According to PBEsol ΔSCF on r2SCAN+rVV10 geometries, a surface Hf atom (bonded to 6 O, and to O of the adsorbate; 1.1 Å below the adsorbate-free surface's top heavy atom; one of 3 alike) beside intact adsorbed W(CO)6 on clean monoclinic HfO<sub>2</sub>(-111) surface (at a coverage of 0.76/nm²) (remark: its lab check passed, but had no case like this; its calibration, in a metal, may not carry over; less sure for a transition metal in a compound) has a core-level Hf 4f7/2 binding energy (from the vacuum level of the adsorbate-free surface, calibrated to one measured line) of 21.40 eV.